formula	symmetry	case	method	remark	formation energy [eV]
Pd4Au2Ag	P1	neutral Au vacancy (next to 3 Ag, 1 Au and 8 Pd), 28-atom cell, from the pure elements	DFT (r2SCAN)	-	1.58
cubic barium zinc rhenium oxide (Ba2ZnReO6)	Fm-3m, #225	point defect V_Re⁰, 40-atom cell, from the pure elements	MACE-MPA-0 (machine-learned potential)	-	6.55
hexagonal Hf5Ge3N	P6_3/mcm, #193	point defect V_Hf⁰ (17-fold site), 36-atom cell, from the pure elements	DFT (PBEsol)	-	3.80
monoclinic HgZnSSe	Pm, #6	point defect V_S⁰ (next to 3 Hg and 1 Zn), 32-atom cell, from the pure elements	hybrid DFT (HSE06)	-	1.57
RuNbO4	R-3m	neutral Nb-on-Ru antisite, 24-atom cell, from the pure elements	vdW-DF-C09	doubtful: it includes the strain energy of another functional's geometry	-4.77
AuAg4In7	Amm2	neutral Au-on-In antisite (10-fold site), 24-atom cell, from the pure elements	rev-vdW-DF2	doubtful: it includes the strain energy of another functional's geometry	-0.07
rhombohedral In5Ga2As2Sb5	R3m, #160	point defect V_In⁰ (site 4 of 5), 42-atom cell, from the pure elements	DFT (PBEsol)	doubtful: it relaxed to a cell whose proportions differ from the given one's by over 8%	1.86
LaPd8Cu4	C2/m	neutral Pd vacancy (14-fold site), 26-atom cell, from the pure elements	rev-vdW-DF2	doubtful: it includes the strain energy of another functional's geometry	1.40
orthorhombic ordered Ga0.5Al0.5Sb	C222, #21	point defect H_i⁰, 24-atom cell, from the pure elements	hybrid DFT (HSE06)	doubtful: it includes the strain energy of another functional's geometry	1.76
rhombohedral Bi2AsSe	R-3m, #166	point defect As_Bi⁰, 28-atom cell, from the pure elements	DFT (PBEsol)	-	0.49
orthorhombic strontium iridium germanide (Sr2IrGe)	Amm2, #38	point defect Ir_i⁰, 32-atom cell, from the pure elements	MACE-MPA-0 (machine-learned potential)	-	0.99
cubic copper molybdenum oxide (Cu6MoO8)	Pm-3, #200	point defect Mo_Cu⁰, 30-atom cell, from the pure elements	DFT (PBEsol)	doubtful	-0.84
triclinic intermetallic Ca3RhZn3	P-1, #2	point defect V_Zn⁰ (7-fold site), 28-atom cell, from the pure elements	PET-MAD-S 1.6 (machine-learned potential)	-	0.70
orthorhombic barium zirconium titanium oxide (Ba3ZrTi2O9)	Amm2, #38	point defect V_O⁰ (next to 2 Ti), 30-atom cell, from the pure elements	SevenNet-0 (machine-learned potential)	-	5.24
Sr2BeP2	Cmc21	neutral Be interstitial, 30-atom cell, from the pure elements	r2SCAN+D4+SOC	doubtful: it includes the strain energy of another functional's geometry	1.47
tetragonal intermetallic TaCu3	P4/mmm, #123	point defect V_Cu⁰ (13-fold site), 32-atom cell, Cu-rich	DFT (r2SCAN)	-	1.44
rhombohedral cadmium mercury telluride (Cd6HgTe7)	R3m, #160	point defect V_Cd⁰ (site 6 of 6), 42-atom cell, from the pure elements	DFT (r2SCAN)	-	2.79
orthorhombic intermetallic Ca2PdCuAl4	Amm2, #38	point defect V_Pd⁰, 32-atom cell, from the pure elements	AM05	doubtful: it includes the strain energy of another functional's geometry	2.80
Sc4Ga2CN	P-3m1	neutral Ga-on-Sc antisite (next to 3 C), 32-atom cell, from the pure elements	BLYP	doubtful: it includes the strain energy of another functional's geometry	2.00
monoclinic yttrium iridium boride (Y3Ir7B2)	C2/m, #12	point defect V_B⁰, 36-atom cell, from the pure elements	r2SCAN+SOC	doubtful: it includes the strain energy of another functional's geometry	1.58
tetragonal Sr2Pd4As3Sb	P-4m2, #115	point defect Sb_Pd⁰ (site 1 of 3), 30-atom cell, from the pure elements	DFT (PBEsol)	-	1.41
Al2S2ClBr	Cm	neutral S vacancy (site 2 of 2), 36-atom cell, from the pure elements	PBEsol+D3	doubtful: it includes the strain energy of another functional's geometry	3.85
tetragonal Ba2In4GeSn3	P-4m2, #115	point defect In_Sn⁰ (5-fold site), 30-atom cell, from the pure elements	DFT (PBEsol)	-	-0.04
monoclinic In3AlP3Sb	Pm, #6	point defect Sb_i⁰, 32-atom cell, from the pure elements	r2SCAN+D4	-	3.06